Simulation summary

formula & symmetry & case & functional & remark & O 1s BE shift referenced to the same crystallographic site in the pristine host [eV] & O 1s BE shift referenced to the mean over O sites in the pristine host [eV] & initial-state term of ΔE_B(O 1s) (defective minus perfect crystal, same site) [eV] & final-state term of the O 1s CLS (referenced to the equivalent site in the defect-free bulk) [eV] \\
\hline
monoclinic InGaZnO4 (IGZO) & #10 & vacant O site neighboring a vacant O site (VO–VO), Ga and Zn ordered in rows, charge 0, on the O site with 2 Ga at 1.88 to 2.15 Å and 2 Zn at 1.97 Å, atom: O with 2 Ga at 1.92 to 1.95 Å and 2 Zn at 2.03 to 2.25 Å, 2.6 Å from the defect & r2SCAN ΔSCF & such values missed their lab check & -0.17 & 0.10 & 0.15 & -0.32 \\